crystal; symmetry; case; method; remark; electron band mass [m_e]
Li2TlCl3; Immm; -; r²SCAN+SOC; -; 0.66
Mo₄Mg₃CaO₁₆; C2, no. 5; -; MS2; -; 3.03
Mo₂WS₅Te; Cm, no. 8; two-dimensional crystal, 2 layers; HSE06+D3(BJ); -; 0.43
GaInSrO₄; Imma, no. 74; -; r²SCAN; -; 0.30
Ga₄In₃ScO₁₂; C2/m, no. 12; -; r²SCAN; -; 0.26
Bi₂Sc₂Sb₂Te₉; Cm, no. 8; -; N12; doubtful: differences from other cells or methods may come from unequal k-meshes, smearings or other settings; 1.03
CuKSiC; P4mm, no. 99; -; GGA-PBEsol; doubtful: the gap is so narrow that the bands may be inverted; 0.37
ordered AgAl₀.₅Ga₀.₅Te₂; P2₁, no. 4; -; GGA-PBEsol; -; 0.09
Ni₄Y₃LaO₁₀; Pm, no. 6; -; r²SCAN; -; 2.24
Sn₂SrSe₃; P3̄m1, no. 164; -; GGA-PBEsol; doubtful: the gap is so narrow that the bands may be inverted; 0.15
Cd₆K₃Rb₃AsP₅; P31m, no. 157; -; GGA-PBEsol; doubtful: the gap is so narrow that the bands may be inverted; 0.03
ScSb₃Se₄S₂; Pm, no. 6; -; r²SCAN+D3(BJ); doubtful; 0.34